With r²SCAN, we obtain for Pt4MgSr2Ge3 (P-4m2) an unscreened plasma frequency of 4.36 eV, a root mean square (RMS) electron velocity on the Fermi surface of 5.15 ×10⁵ m/s, a ρλ of 14.3 ×10⁻¹⁶ Ω m², a smallest intraband plasma frequency of 3.60 eV, a plasma frequency along the direction where it is highest of 4.70 eV and a resistivity–mean free path product along the best axis of 12.1 ×10⁻¹⁶ Ω m².

With r²SCAN, we obtain for InHf2P (R3m) an unscreened plasma frequency of 3.70 eV, a root mean square (RMS) electron velocity on the Fermi surface of 5.08 ×10⁵ m/s, a ρλ of 19.1 ×10⁻¹⁶ Ω m², a smallest intraband plasma frequency of 3.20 eV, a plasma frequency along the direction where it is highest of 3.93 eV and a resistivity–mean free path product along the best axis of 17.5 ×10⁻¹⁶ Ω m².